Task: estimate the r²SCAN result for monoclinic Sc<sub>6</sub>Si<sub>2</sub>PSe<sub>3</sub> [C2/m, monoclinic].
Answer: bulk modulus B<sub>0</sub> 85 GPa